First-principles data

formula  symmetry  case  method  atomic volume [A^3/atom]
Mn2B2Si  #65  (001) plane strained biaxially by -1.6%  r2SCAN+rVV10  8.1